{"compound": "NiZnAs", "space_group": "P4/nmm, tetragonal", "system": "(001) face, 5.5 Å thick film", "method": "LDA", "remark": "doubtful: it includes the strain energy of another functional's geometry", "E_surf [J m-2]": 1.1}
{"compound": "CeRu2P2", "space_group": "I4/mmm", "system": "(100) surface, 4.0 Å film", "method": "r²SCAN", "E_surf [J m-2]": 1.5}
{"compound": "Ti6PtTe2", "space_group": "P-62m, hexagonal", "system": "(10-10) face, 6.2 Å thick film", "method": "r²SCAN", "E_surf [J m-2]": 1.3}
{"compound": "Zr8Cu", "space_group": "I4/mmm, tetragonal", "system": "(100) face, 14.2 Å thick film", "method": "EAM (force field)", "E_surf [J m-2]": 1.5}
{"compound": "titanium monoboride (TiB)", "space_group": "Cmcm, orthorhombic", "system": "(100) face, 9.8 Å thick film", "method": "PET-MAD-S 1.6 (machine-learned potential)", "E_surf [J m-2]": 3.7}
{"compound": "Ge5SSe3Te", "space_group": "R3m, rhombohedral", "system": "(11-20) face, 4.0 Å thick film", "method": "PET-OMat-S (machine-learned potential)", "E_surf [J m-2]": 0.2}
{"compound": "Ag2GeTe3", "space_group": "Cmc2_1, orthorhombic", "system": "(110) face, 19.8 Å thick film", "method": "r²SCAN+SOC", "remark": "doubtful: it includes the strain energy of another functional's geometry", "E_surf [J m-2]": 0.2}
{"compound": "LiSrAs", "space_group": "Pnma", "system": "(010) surface, 6.7 Å film", "method": "r²SCAN", "E_surf [J m-2]": 0.7}
{"compound": "PdCrO4", "space_group": "I4_1md, tetragonal", "system": "(110) face, 8.9 Å thick film", "method": "HSE", "remark": "doubtful: it includes the strain energy of another functional's geometry", "E_surf [J m-2]": 1.0}
{"compound": "MnPdS2", "space_group": "R-3m, rhombohedral", "system": "(10-10) face, 4.5 Å thick film", "method": "HSE", "remark": "doubtful: it includes the strain energy of another functional's geometry", "E_surf [J m-2]": 0.7}
{"compound": "Sc6ZnBi2", "space_group": "P-62m, hexagonal", "system": "(10-10) face, 13.5 Å thick film", "method": "SevenNet-l3i5 (machine-learned potential)", "E_surf [J m-2]": 0.6}
{"compound": "ScZrIn", "space_group": "I4mm, tetragonal", "system": "(100) face, 6.6 Å thick film", "method": "r²SCAN+D3(BJ)", "E_surf [J m-2]": 1.7}
{"compound": "Cs2NaScH6", "space_group": "Fm-3m, cubic", "system": "(110) face, 9.4 Å thick film", "method": "HSE", "E_surf [J m-2]": 0.3}
{"compound": "MoRu2Si", "space_group": "P4/mmm, tetragonal", "system": "(110) face, 6.0 Å thick film", "method": "r²SCAN+SOC", "E_surf [J m-2]": 2.6}
{"compound": "Ag3Cu", "space_group": "P-6m2, hexagonal", "system": "(11-20) face, 7.0 Å thick film", "method": "PET-OMAD-S (machine-learned potential)", "remark": "doubtful: the cells may differ in a second way, such as a distortion that only some of them made, so their differences needn't come from the stated change", "E_surf [J m-2]": 1.2}
{"compound": "Ca2Cu2Ga", "space_group": "C2/c, monoclinic", "system": "(010) face, 11.1 Å thick film", "method": "r²SCAN+D3(BJ)", "E_surf [J m-2]": 1.1}
{"compound": "Pd3In", "space_group": "Pm-3m, cubic", "system": "(311) face, 3.6 Å thick film", "method": "r²SCAN", "E_surf [J m-2]": 1.5}
{"compound": "V6WO12", "space_group": "R-3", "system": "(10-11) surface, 11.2 Å film", "method": "HSE", "remark": "doubtful: it includes the strain energy of another functional's geometry", "E_surf [J m-2]": 1.3}
{"compound": "ordered Cd0.2Zn0.8Te", "space_group": "Cm, monoclinic", "system": "(010) face, 6.5 Å thick film", "method": "vdW-DF-cx", "remark": "doubtful: it includes the strain energy of another functional's geometry", "E_surf [J m-2]": 0.4}
{"compound": "TaWMo2", "space_group": "P4/mmm, tetragonal", "system": "(110) face, 9.0 Å thick film", "method": "HSE", "remark": "doubtful: it includes the strain energy of another functional's geometry", "E_surf [J m-2]": 3.3}
{"compound": "Pt8Ge", "space_group": "I4/mmm, tetragonal", "system": "(100) face, 8.3 Å thick film", "method": "SCAN+rVV10", "remark": "doubtful: it includes the strain energy of another functional's geometry", "E_surf [J m-2]": 1.9}
{"compound": "InAl5As6", "space_group": "C2, monoclinic", "system": "(100) face, 6.1 Å thick film", "method": "HSEsol", "remark": "doubtful: it includes the strain energy of another functional's geometry", "E_surf [J m-2]": 0.9}
{"compound": "lead sesquioxide (Pb2O3)", "space_group": "P2_1/c, monoclinic", "system": "(001) face, 7.2 Å thick film", "method": "MACE-MPA-0 (machine-learned potential)", "E_surf [J m-2]": 0.6}
{"compound": "Y2SSe2", "space_group": "Immm, orthorhombic", "system": "(010) face, 8.4 Å thick film", "method": "GGA-PBEsol", "E_surf [J m-2]": 0.5}